Simulation summary

Mg4SiS6 (space group Cc) by Boltzmann transport at a constant relaxation time (r²SCAN's bands fitted to HSE06's, with spin-orbit coupling) → ratio of the best axis's peak power factor with electrons at 600 K to the worst axis's at that doping 1.1, ratio of the best axis's peak power factor with holes at 600 K to the worst axis's at that doping 69.2, complexity factor with 10²¹ holes per cm³ at 600 K 1.4